Computed values

crystal & space group & functional & remark & energy of mixing from Nb4Ru and Ta4Ru in the R-3m structure [meV/atom] \\
\hline
Ta$_{10}$Nb$_2$Ru$_3$ intermetallic & Cm & HSE & doubtful: it includes the strain energy of another functional's geometry & -22.59 \\
TaNb3Ru & Cm & r2SCAN+D3(BJ) & doubtful: it includes the strain energy of another functional's geometry & 17.07 \\